Q: What does DFT-r2SCAN give for the (111) face of CuNi2Ca4C5 [C2/m, No. 12] (nonmagnetic calculation)?
A: The γ_surf is 0.95 J/m^2.

Experiment gives MnZnF6 (R-3) a saturation moment per atom of 0.359 μB (LiSbF6 type, 4.2 K, magnetization vs 1/H).
Task: estimate the r2SCAN+U result for MnZnF6 [R-3, No. 148].
Answer: maximum magnetic moment on an individual atom 2.51 μB, μ_0M_s 0.37 T and magnetic energy difference ΔE = E_other − EFM (lowest-energy other order) 1 meV per magnetic atom